Formula & Symmetry & Theory & Result & experiment \\
\hline
monoclinic K₃Y₂UTe₆ & C2/m, #12 & r2SCAN+rVV10 shifted to the HSE06 gap & n(589 nm, E ⊥ ab) 2.38; real part of the refractive index for E ∥ b at 589 nm 2.39; a-axis refractive index at 589 nm 2.39 & - \\
orthorhombic hafnium oxide & Pca2₁, #29 & r2SCAN with spin–orbit coupling & r2SCAN+SOC band gap 4.89 eV & HfO2 (phase not stated): band gap 5.6 eV \\
trigonal Ti₈Ge₂C₃N₃ & P-3m1, #164 & r2SCAN meta-GGA & mean Bader charge on titanium atoms 1.66 e; mean Bader charge on germanium atoms -1.04 e; mean Bader charge on carbon atoms -1.88 e; mean Bader charge on nitrogen atoms -1.86 e & - \\
orthorhombic Ba₂BiScO₅ & Cmc2₁, #36 & r2SCAN with spin–orbit coupling & hole-band spin splitting 7 meV; spin-splitting parameter α of the valence band 0.05 eV Å; spin splitting Δ_CB 24 meV; conduction-band spin-splitting coefficient α 0.16 eV Å & - \\